When Au1 In1 O1 [Pma2, no. 28] is calculated with optB88-vdW, the formation energy per atom is -0.38 eV per atom.